First-principles data

hydroxylated (-111) surface of monoclinic ZrO2, with 4.5 bridging OH groups per nm², reaction C3H9Si* + H2 → C3H10Si + H* at a full inhibitor layer of (dimethylamino)trimethylsilane (bound by SiMe3(NMe2) + H* → SiC3H9* + C2H7N; 3.0 per nm²), 1.33 nm² surface unit cell
functional: optB88-vdW//r2SCAN+rVV10
remark: r2SCAN+rVV10 missed its lab check on layers' densities and losses
surface reaction barrier starting from the adsorbed state: 2.20 eV
apparent barrier (transition state vs. separated reactants): 2.13 eV
energy change of reaction from isolated reactants to adsorbed products: 0.87 eV
energy of the separated products relative to the separated reactants: 1.67 eV
byproduct desorption energy, E_des: 0.80 eV

(001)-oriented monoclinic HfO2 on amorphous SiO2, O atom (bonded to 1 H at 0.97 Å and 2 Hf at 2.06 to 2.17 Å; bonded to the added H; 0.5 Å into the monoclinic HfO2 from the interface) at an O vacancy with added 2 H (charge +4; 0.9 Å into the amorphous SiO2 from the interface) in a stack
functional: PBEsol ΔSCF on HSE06 geometries
remark: atoms' shifts narrowly missed their lab check; one small model of the interface; includes a wider rearrangement of the stack; atoms move off their sites; the passivant doesn't stay bonded at the defect; the defect has rebonded away from its first site
E_B(O 1s, with defect) − E_B(O 1s, same atom without defect): 1.76 eV
O 1s core-level shift in the initial-state approximation, with respect to the same atom in the absence of the defect: 1.54 eV
core-hole screening contribution to the O 1s shift with respect to the same atom in the absence of the defect: 0.22 eV

SiH2Cl2 adsorbed on the hydrogen-terminated Si0.5Ge0.5(100) surface with a (2×1) dimer reconstruction and a single H on each dimer atom, molecular adsorption, coverage 0.82 nm⁻²
functional: RPA@PBEsol//r2SCAN+rVV10
remark: not checked against measurements; one random arrangement of the alloy
electronic adsorption energy ΔE_ads, exothermic negative: -0.25 eV

gaseous GeH2Me, name: dihydrido(methyl)germanium
functional: ωB97M-V//ωB97X-D3(BJ)
remark: not checked against measurements
IP_vert: 8.09 eV
first adiabatic ionization energy: 7.24 eV
electron affinity (vertical): 0.75 eV
adiabatic EA: 1.41 eV
VDE of the anion: 1.91 eV